Ga4AlInAs2Sb4 [C2, no. 5]
functional: r2SCAN+rVV10+SOC
energy of mixing from Ga2AlAsSb2 and Ga2InAsSb2 in the Imm2 structure: -0.344 meV/atom